- orthorhombic Sn2Ir2Ba (Cmme), Pt at the Ir position (4-fold site), site fraction 1/12: DFT (LDA) (remark: doubtful: it includes the strain energy of another functional's geometry) energy of substitution -0.64 eV
- tetragonal Zn4CaSi3 (P4/mmm): DFT (LDA) DOS within ~0.4 eV of EF 0.200 states/eV per atom
- Re3SnS4Te4 (R3m), As substituting for S (next to 3 Re), 1 in 16: rev-vdW-DF2 (remark: doubtful: it includes the strain energy of another functional's geometry) energy of substitution 1.17 eV
- hexagonal Cu2V (P6/mmm): DFT (LDA) DOS within ~0.2 eV of EF 0.414 states/eV per atom, mean carrier speed at the Fermi energy 3.569 10⁵ m/s
- chalcopyrite ZnSnP2 (I-42d), Bi substituting for P, 1 in 16: TM theoretical largest spacing between adjacent energy levels near the Fermi level 0.604 eV, theoretical highest occupied to lowest unoccupied eigenvalue gap 0.604 eV [experimental value: undoped ZnSnP2 (chalcopyrite, I-42d): band gap = 1.45 eV]
- monoclinic Al2Ga5P5As2 (Cm), neutral Ga vacancy (site 5 of 5), 28 atoms per supercell: hybrid DFT (HSE06) theoretical largest spacing between adjacent energy levels near the Fermi level 1.649 eV, theoretical highest occupied to lowest unoccupied eigenvalue gap 0.000 eV
- hexagonal Al6FeSi2 (P-62m): MACE-MPA-0 (machine-learned potential) arithmetic mean of the Voigt and Reuss shear moduli 26.62 GPa, Hill-averaged Young's modulus 72.70 GPa, elastic tensor component C11 125.2 GPa, elastic tensor component C12 77.44 GPa, elastic tensor component C13 76.58 GPa, elastic tensor component C33 103.0 GPa
- Ta5WRu4 (P4/mmm), (110) surface, 6.8 Å film: DFT (PBEsol) surface formation energy 2.58 J/m2
- monoclinic InCuSrS3 (P21/m): DFT (r2SCAN) cell volume per atom 21.8 Å³ per atom
- monoclinic ordered In0.5Al0.5S (100) surface (C2), d_slab = 20.0 Å: mBEEF conduction band minimum below the vacuum level 3.54 eV
- laurionite-type SrHOI (010) surface, d_slab = 4.2 Å: r2SCAN+D3(BJ) surface formation energy 0.40 J/m2
- monoclinic LaCaN4 (C2), Hf at the Ca position, site fraction 1/4: rMS-RPBEl DOS within ~0.4 eV of EF 0.482 states/eV per atom
- orthorhombic Sn6Al2Zn8SrBa3 (Fmm2): PET-MAD-S 1.6 (machine-learned potential) compression modulus 50 GPa
- L12 InPt3 (Pm-3m), Nb at the In position, site fraction 1/8: rMS-RPBEl DOS within ~0.4 eV of EF 0.580 states/eV per atom
- tetragonal Ga2Ni2Ca (100) surface (P4/nmm), d_slab = 6.2 Å: HISS theoretical bandgap 0.00 eV
- triclinic Cd4Rb4O2SeS3 (P1): MACE-MPA-0 (machine-learned potential) E_form -1.04 eV per atom
- triclinic Pb8S4Se3Te (P-1), neutral Te-on-Pb antisite (site 1 of 4), 32-atom simulation cell, with respect to the elemental phases: optB88-vdW (remark: doubtful: it includes the strain energy of another functional's geometry) ΔEf 2.15 eV
- TlGaF6 (R-3), Ge substituting for Tl, 1 in 4: PBEsol+SOC (remark: doubtful) total magnetization of the cell 0.162 Bohr magnetons, largest on-site spin moment 0.025 Bohr magnetons
- orthorhombic ordered In0.6Ga0.4P (Imm2): CAM-B3LYP theoretical largest spacing between adjacent energy levels near the Fermi level 4.225 eV, theoretical highest occupied to lowest unoccupied eigenvalue gap 4.225 eV
- Pb7Se4Te3 (Immm), neutral Pb-on-Se antisite (site 2 of 2), 28-atom cell, from the pure elements: DFT (r2SCAN) ΔEf 2.88 eV
- tetragonal AlZrHf2 (P4/mmm), neutral Hf-on-Zr antisite, 32 atoms per supercell: DFT (PBEsol) DOS within ~0.4 eV of EF 0.778 states/eV per atom
- rhombohedral Ti5Hf2N7 (R-3m), P at the N position (site 4 of 4), dopant: P, 14.3%: hybrid DFT (HSE06) DOS within ~0.4 eV of EF 0.347 states/eV per atom
- FePtPdNi (R3m), (11-20) surface, 6.7 Å film: hybrid DFT (HSE06) DOS within ~0.2 eV of EF 0.318 states/eV per atom, spin polarization near the Fermi level -6.04 %, largest on-site spin moment 3.427 Bohr magnetons
- β-ZrSi, In at the Si position, site fraction 1/12: SevenNet-l3i5 (machine-learned potential) energy of substitution 1.62 eV